Computed values

According to DFT-PBEsol, Zn5AgSi (P4/mmm) has a lowest optical phonon at the zone centre (negative if imaginary) of 82.44 cm⁻¹, a resistivity from phonons at 300 K (in the basal plane) of 10.01 μΩ cm, a resistivity from phonons at 300 K (along c) of 12.25 μΩ cm, an electron-phonon coupling constant λ of 0.418 and an electrons' mean free path at 300 K of 11.80 nm.

According to HISS, InGa2AsSb2 (P3m1) has a volume of 28 Å³ per atom.

According to DFT-r2SCAN, Ga7PSb6 (I-4m2) (remark: without LO-TO splitting) has a highest zone-center phonon frequency of 315 cm⁻¹.

At the AM05 level, WPd2 (Immm) (under biaxial strain of +1% in the (001) plane) shows a density of states within about 0.2 eV of the Fermi level of 0.573 states/eV per atom, a mean Fermi velocity of 4.987 10⁵ m/s, an energy relative to the unstrained cell of 4.674 meV/atom and a mean in-plane stress, positive in tension of 5.235 GPa.